{"compound": "baddeleyite-type HfO₂", "system": "Se_O, at the O site with 3 Hf neighbors (average distance 2.08 Å), spin moment 1 μB in the +1 charge state and 0 μB in the 0 charge state", "method": "HISS", "remark": "it has rearranged away from the named sites; one charge is never the lowest (negative U); such values missed their lab check", "PL band width W(0 K) for electron capture by the +1 state [eV]": 0.57}
{"compound": "4H-SiC", "space_group": "P63mc", "system": "Be on C's site, on the quasi-cubic site of C, net spin 1 μB at charge -1 and 0 μB at charge -2", "method": "DFT-HSE06", "remark": "the same atoms are lower as another defect; such values missed their lab check", "PL band width W(0 K) for electron capture by the -1 state [eV]": 0.40, "luminescence band width at 0 K for capture of a hole by the defect with charge -2 [eV]": 0.40}
{"compound": "m-ZrO₂", "system": "Co_Zr, N↑ − N↓ equivalent to 4 μB at q = -1 and 3 μB at q = -2", "method": "DD-r2SCAN", "remark": "the host also self-traps holes; such values missed their lab check", "luminescence band width at 0 K for capture of a hole by the defect with charge -2 [eV]": 0.52}
{"compound": "diamond cubic Si", "system": "Mn_Si, N↑ − N↓ equivalent to 4 μB at q = -1 and 5 μB at q = -2", "method": "DD-r2SCAN", "remark": "such values missed their lab check", "luminescence band width at 0 K for capture of a hole by the defect with charge -2 [eV]": 0.10}
{"compound": "wurtzite GaN", "space_group": "P63mc", "system": "In on Ga's site next to a vacancy of N, net spin 0 μB at charge +3 and 1 μB at charge +2", "method": "DD-r2SCAN", "remark": "such values missed their lab check", "PL band width W(0 K) for electron capture by the +3 state [eV]": 0.39}
{"compound": "beta-Si3N4", "space_group": "P63/m", "system": "interstitial Si, net spin 0 μB at charge +2 and 1 μB at charge +1", "method": "HISS", "remark": "such values missed their lab check", "PL band width W(0 K) for electron capture by the +2 state [eV]": 0.48, "luminescence band width at 0 K for capture of a hole by the defect with charge +1 [eV]": 0.43}
{"compound": "quartz (SiO₂)", "space_group": "P3₂21, #154", "system": "Feᵢ, spin-polarized, total moment 3 μB at charge state -1 and 2 μB at charge state -2, not the lowest-energy structure but a metastable one at charge state -1", "method": "DFT-HSE06", "remark": "such values missed their lab check", "luminescence band width at 0 K for capture of a hole by the defect with charge -2 [eV]": 0.54}
{"compound": "α-Al₂O₃", "system": "S_O, N↑ − N↓ equivalent to 1 μB at q = +5 and 0 μB at q = +4", "method": "DFT-r2SCAN", "remark": "it has rearranged away from the named sites; an unsure charge correction; such values missed their lab check", "PL band width W(0 K) for electron capture by the +5 state [eV]": 0.62}
{"compound": "2H-AlN", "system": "Ni_Al, N↑ − N↓ equivalent to 2 μB at q = -1 and 1 μB at q = -2", "method": "DD-r2SCAN", "remark": "such values missed their lab check", "luminescence band width at 0 K for capture of a hole by the defect with charge -2 [eV]": 0.53}
{"compound": "monoclinic Ga₂O₃", "system": "As_O, 3-fold Ga-coordinated O site, mean distance 1.87 Å, total magnetic moment 1 μB for q = +2 and 0 μB for q = +1, metastable configuration for q = +2", "method": "DD-r2SCAN", "remark": "one charge is never the lowest (negative U); such values missed their lab check", "PL band width W(0 K) for electron capture by the +2 state [eV]": 0.57}